Simulation summary

Formula; System; Theory; Remark; Result
In₂O₃(111) (bixbyite, clean surface); "surface O atom (bonded to 3 In, and to Ti of the adsorbate; 0.5 Å below the adsorbate-free surface's top heavy atom; O-In 2.19 to 2.23 Å, O-adsorbate Ti 2.12 Å) beside reacted TiCl4 (split into Cl3Ti (on In and O) and Cl (on In)), coverage 0.56 per nm²"; HSE06 ΔSCF on r2SCAN+rVV10 geometries; "its lab check passed, but had no case like this; other products may be lower"; "core-level O 1s binding energy (from the vacuum level of the adsorbate-free surface, calibrated to one measured line) 535.38 eV; core-level O 1s binding-energy shift (relative to the substrate's own line) 0.48 eV"
bare monoclinic HfO2(001); "surface O atom (bonded to 2 Hf, and to Si of the adsorbate; level with the adsorbate-free surface's top heavy atom) beside intact adsorbed SiH4, coverage 0.95 per nm²"; HSE06 ΔSCF on r2SCAN+rVV10 geometries; "its lab check passed, but had no case like this; the surface is metastable, as it has a lower form; at best metastable, as a reacted form is lower; a bond of the surface opens"; "core-level O 1s binding energy (from the vacuum level of the adsorbate-free surface, calibrated to one measured line) 536.80 eV; core-level O 1s binding-energy shift (relative to the substrate's own line) 0.76 eV"
OH/H-terminated Si₀.₅Ge₀.₅(100) (OH on Si and H on Ge of each dimer, alternating sides along the row); "surface O atom (bonded to H and Si, and to Zn of the adsorbate; 0.1 Å below the adsorbate-free surface's top heavy atom) beside reacted ZnEt2 (split into C2H5Zn (on Ge and O) and C2H5 (on Si)), coverage 0.82 per nm²"; PBEsol ΔSCF on r2SCAN+rVV10 geometries; "its lab check passed, but had no case like this; one random arrangement of the alloy; other products may be lower"; core-level O 1s binding energy (from the vacuum level of the adsorbate-free surface, calibrated to one measured line) 537.02 eV
rutile SnO₂(110) hydroxylated to 4.7 terminal OH and 4.7 bridging OH per nm²; "surface O atom (bonded to 2 Sn, and to In of the adsorbate; 0.7 Å below the adsorbate-free surface's top heavy atom) beside the adsorbed product of the step O-H* + InMe3 → O-InMe2* + CH4, coverage 0.78 per nm²"; HSE06 ΔSCF on r2SCAN+rVV10 geometries; "its lab check passed, but had no case like this; the product may have lower forms"; "core-level O 1s binding energy (from the vacuum level of the adsorbate-free surface, calibrated to one measured line) 535.85 eV; core-level O 1s binding-energy shift (relative to the substrate's own line) -0.19 eV"
α-cristobalite SiO₂(101) slab with a surface Cl density of 4.9 atoms/nm²; "O atom (in O3; bonded to 2 O) of reacted O3 (turned into ClO3 (with Cl from the slab, on Si)), coverage 0.61 per nm²"; r2SCAN ΔSCF on r2SCAN+rVV10 geometries; "its lab check passed, but had no case like this; other products may be lower; less sure, as electrons probably drifted into a level that the hole pulls down"; "core-level O 1s binding energy (from the vacuum level of the adsorbate-free surface, calibrated to one measured line) 541.74 eV; core-level O 1s binding-energy shift (relative to the substrate's own line) 3.29 eV; final-state (screening) part of the O 1s shift (relative to the substrate's own line) -0.88 eV"
Si(100)-(2×1), with one OH and one H on each dimer, and every OH on the same side of the row; "O atom (in a molecule with no bond to the surface; bonded to C; accepting 2 H bonds from O) of intact adsorbed acetone, coverage 0.85 per nm²"; r2SCAN ΔSCF on r2SCAN+rVV10 geometries; "the surface is metastable, as it has a lower form; at best metastable, as a reacted form is lower; less sure, as electrons probably drifted into a level that the hole pulls down; a charge-transfer final state, so the main line may lie higher"; core-level O 1s binding energy (from the vacuum level of the adsorbate-free surface, calibrated to one measured line) 537.15 eV
adsorbate-free β-Ga₂O₃(010); "surface O atom (bonded to Ga, and to Mo of the adsorbate; 1.1 Å above the adsorbate-free surface's top heavy atom) beside reacted MoO2Cl2 (split into ClMoO2 (on Ga and O) and Cl (on Ga)), coverage 0.73 per nm²"; r2SCAN ΔSCF on r2SCAN+rVV10 geometries; "its lab check passed, but had no case like this; the surface is metastable, as it has a lower form; other products may be lower"; "core-level O 1s binding energy (from the vacuum level of the adsorbate-free surface, calibrated to one measured line) 536.86 eV; core-level O 1s binding-energy shift (relative to the substrate's own line) 0.52 eV; initial-state part of the O 1s shift (relative to the substrate's own line) 0.87 eV; final-state (screening) part of the O 1s shift (relative to the substrate's own line) -0.35 eV"
hydroxylated hexagonal La₂O₃(0001) (10.0 OH/nm²); "surface O atom (bonded to 3 La, and to W of the adsorbate; 0.7 Å below the adsorbate-free surface's top heavy atom) beside the adsorbed product of the step O-H* + WF6 → O-WF5* + HF, coverage 0.83 per nm²"; HSE06 ΔSCF on r2SCAN+rVV10 geometries; "its lab check passed, but had no case like this; one of several forms of this termination; the surface is metastable, as it has a lower form; the product may have lower forms; a little less sure, as it converged slowly"; core-level O 1s binding energy (from the vacuum level of the adsorbate-free surface, calibrated to one measured line) 533.98 eV
bare GaN(10-10); "O atom (in C6O5W; bonded to C; 5.1 Å above the adsorbate-free surface's top heavy atom; one of 2 alike) of reacted W(CO)6 (split into C6O5W (on Ga and N) and O (on Ga)), coverage 1.01 per nm²"; PBEsol ΔSCF on r2SCAN+rVV10 geometries; "its lab check passed, but had no case like this; other products may be lower"; core-level O 1s binding energy (from the vacuum level of the adsorbate-free surface, calibrated to one measured line) 537.96 eV
Ru(0001)-(2×2) with 0.25 ML of O in hcp sites; "surface O atom (bonded to Ru, and to Si of the adsorbate; 0.7 Å above the adsorbate-free surface's top heavy atom) beside intact adsorbed SiH2(NMe2)2, coverage 0.99 per nm²"; PBEsol ΔSCF on r2SCAN+rVV10 geometries; "its lab check passed, but had no case like this; at best metastable, as a reacted form is lower; a bond of the surface opens"; core-level O 1s binding energy (from the Fermi level, calibrated to one measured line) 529.49 eV
hydroxylated (0001) surface of wurtzite ZnO with 5.6 bridging OH groups per nm²; "O atom (in HOZn; bonded to H and Zn, and to Zn of the surface) of the adsorbed product of the step O-ZnMe* + H2O → O-Zn(OH)* + CH4 (earlier: ZnMe2 binds at O-H and loses Me as CH4), coverage 0.92 per nm²"; PBEsol ΔSCF on r2SCAN+rVV10 geometries; "its lab check passed, but had no case like this; the slab has an unscreened polarization field; the slab's own field lowers the top's lines by roughly 0.2 eV against the substrate's; the product may have lower forms"; "core-level O 1s binding energy (from the vacuum level of the adsorbate-free surface, calibrated to one measured line) 534.72 eV; core-level O 1s binding-energy shift (relative to the substrate's own line) 1.20 eV"
pristine Cu₂O(111); "surface O atom (bonded to 3 Cu, and to Si of the adsorbate; 0.3 Å above the adsorbate-free surface's top heavy atom) beside reacted Si2Cl6 (split into Cl4Si2 (on Cu and O) and 2 × Cl (on Cu)), coverage 0.81 per nm²"; PBEsol ΔSCF on r2SCAN+rVV10 geometries; "its lab check passed, but had no case like this; another termination may be more stable; the surface is metastable, as it has a lower form; other products may be lower; less sure, as electrons probably drifted into a level that the hole pulls down"; "core-level O 1s binding energy (from the vacuum level of the adsorbate-free surface, calibrated to one measured line) 536.33 eV; core-level O 1s binding-energy shift (relative to the substrate's own line) 0.32 eV"
monoclinic ZrO₂(1̄11) hydroxylated to 4.5 bridged OH groups/nm²; O atom (bonded to C, and to Zr of the surface) of intact adsorbed tricarbonyl(1,3-cyclohexadiene)ruthenium, coverage 0.75 per nm²; HSE06 ΔSCF on r2SCAN+rVV10 geometries; its lab check passed, but had no case like this; "core-level O 1s binding energy (from the vacuum level of the adsorbate-free surface, calibrated to one measured line) 538.72 eV; core-level O 1s binding-energy shift (relative to the substrate's own line) 4.09 eV"
(001)-oriented anatase TiO₂ after surface hydroxylation (4.7 × 10¹⁴ terminal OH groups/cm²); "surface O atom (bonded to Ti, and to Ti of the adsorbate; accepting an H bond from O; 0.1 Å above the adsorbate-free surface's top heavy atom) beside the adsorbed product of the step O-Ti(NMe2)3* + O3 → O-Ti(NMe2)2(NMeCH2-OOOH)* (earlier: Ti(NMe2)4 binds at O-H and loses NMe2 as HNMe2), coverage 0.78 per nm²"; HSE06 ΔSCF on r2SCAN+rVV10 geometries; "its lab check passed, but had no case like this; the real surface's full reconstruction is left out; the product may have lower forms"; "core-level O 1s binding energy (from the vacuum level of the adsorbate-free surface, calibrated to one measured line) 535.64 eV; core-level O 1s binding-energy shift (relative to the substrate's own line) -0.12 eV"
hydroxylated α-Al2O3(1-102), with 4.1 terminal OH and 4.1 bridging OH per nm²; "surface O atom (bonded to 3 Al; 2.5 Å below the adsorbate-free surface's top heavy atom; one of 2 alike) beside intact adsorbed acetic acid, coverage 0.82 per nm²"; r2SCAN ΔSCF on r2SCAN+rVV10 geometries; a bond of the surface opens; "core-level O 1s binding energy (from the vacuum level of the adsorbate-free surface, calibrated to one measured line) 534.88 eV; core-level O 1s binding-energy shift (relative to the substrate's own line) -0.94 eV; initial-state part of the O 1s shift (relative to the substrate's own line) -1.26 eV; final-state (screening) part of the O 1s shift (relative to the substrate's own line) 0.32 eV"
amorphous InGaZnO₄ with 6.9 OH groups/nm²; "surface O atom (bonded to Ga and In, and to Ta of the adsorbate; 0.4 Å below the adsorbate-free surface's top heavy atom) beside the adsorbed product of the step O-H* + O-Ta(NtBu)(NEt2)2* → (O)2Ta(NtBu)(NEt2)* + HNEt2 (earlier: Ta(NtBu)(NEt2)3 binds at O-H and loses NEt2 as HNEt2), coverage 0.86 per nm²"; r2SCAN ΔSCF on r2SCAN+rVV10 geometries; "its lab check passed, but had no case like this; one small patch, and a learned potential made the glass; the surface is metastable, as it has a lower form; the product may have lower forms"; "core-level O 1s binding energy (from the vacuum level of the adsorbate-free surface, calibrated to one measured line) 535.10 eV; core-level O 1s binding-energy shift (relative to the substrate's own line) 0.55 eV; initial-state part of the O 1s shift (relative to the substrate's own line) 0.35 eV; final-state (screening) part of the O 1s shift (relative to the substrate's own line) 0.20 eV"
monoclinic HfO₂(001) film with Ti₃AlC(001) top and bottom electrodes; "O atom (bonded to 2 Hf at 2.02 to 2.05 Å and 1 Y at 2.27 Å; bonded to the added Y; 4.8 Å into the monoclinic HfO2(001) from the electrode's outer plane) at Y on Hf's site (2.9 Å into the monoclinic HfO2(001) from the electrode's outer plane) in a stack"; r2SCAN ΔSCF; "atoms' shifts narrowly missed their lab check; one small model of the interface; the stack's own moments are left out; the oxide's binding energies are probably too high"; core-level O 1s binding energy (from the Fermi level, calibrated to one measured line) 531.20 eV
pristine In₀.₅Ga₀.₅As(110); O atom (bonded to O, and to Ga and In of the surface) of intact adsorbed O2, coverage 0.69 per nm²; HSE06 ΔSCF on r2SCAN+rVV10 geometries; "its lab check passed, but had no case like this; the alloy is an ordered stand-in; a bond of the surface opens; less sure, as electrons probably drifted into a level that the hole pulls down"; core-level O 1s binding energy (from the vacuum level of the adsorbate-free surface, calibrated to one measured line) 536.30 eV
adsorbate-free β-Si₃N₄(101̄0); O atom (bonded to C) of intact adsorbed CO, coverage 0.76 per nm²; r2SCAN ΔSCF on r2SCAN+rVV10 geometries; "its lab check passed, but had no case like this; a bond of the surface opens; less sure, as electrons probably drifted into a level that the hole pulls down"; core-level O 1s binding energy (from the vacuum level of the adsorbate-free surface, calibrated to one measured line) 537.12 eV
metal–insulator–metal stack of o-Hf₀.₅Zr₀.₅O₂ and two W(001) contacts, enriched in oxygen by 6.0 atoms per nm²; "O atom (bonded to 1 W at 1.94 Å and 2 Zr at 2.13 to 2.18 Å; 3.2 Å from the defect's centre; 2.0 Å into the orthorhombic Hf0.5Zr0.5O2 from the electrode's outer plane that the polarization points towards) at interstitial N (in the electrode's outer plane that the polarization points towards) in a stack"; PBEsol ΔSCF on r2SCAN geometries; "atoms' shifts narrowly missed their lab check; one small model of the interface; the stack has a lower, rebuilt form; atoms move off their sites; the oxide's binding energies are probably too high"; core-level O 1s binding energy (from the Fermi level, calibrated to one measured line) 530.95 eV
clean Ta(110); O atom (bonded to 3 Ta of the surface) of reacted OH (split into O (on Ta) and H (on Ta)), coverage 0.81 per nm²; r2SCAN ΔSCF on r2SCAN+rVV10 geometries; other products may be lower; core-level O 1s binding energy (from the Fermi level, calibrated to one measured line) 530.53 eV